When α-manganese tetrafluoride (at 300 K) is calculated with r²SCAN+U, the median group velocity of heat-carrying phonons along the direction of lowest thermal conductivity is 1.7 km/s and the κ-weighted median phonon lifetime for transport along the least conductive direction is 14 ps.
We ran r²SCAN+rVV10 on CsLuCdTe3 (Cmcm) (at 300 K) and found that its lattice thermal conductivity is 1.1 W/(m K), its κ_lat without phonon-isotope scattering is 1.1 W/(m K), its κL at 100 nm grain size is 0.88 W/(m K), its lattice contribution to the thermal diffusivity is 0.98 mm²/s, its isochoric heat capacity per unit volume is 1.13 MJ/(m³ K) and its anharmonic phonon line width in % of frequency (heat-capacity-weighted average) is 2.0.
When electron carriers in Ca(N3)2 (calcium azide) (Fddd) is calculated with r²SCAN + SOC, the thermoelectric power at 600 K and a carrier density of 1e+18 cm⁻³ is -594 μV/K, the thermoelectric power at 600 K and a carrier density of 1e+19 cm⁻³ is -397 μV/K, the thermoelectric power at 600 K and a carrier density of 1e+20 cm⁻³ is -211 μV/K and the thermoelectric power at 600 K and a carrier density of 1e+21 cm⁻³ is -92 μV/K.
We ran DFT-r2SCAN on ZnMnGa4S8 (P-4) and found that its root-mean-square displacement of sulfur along the c axis at 298 K is 0.100 Å and its rms displacement of S perpendicular to c at 298 K is 0.098 Å.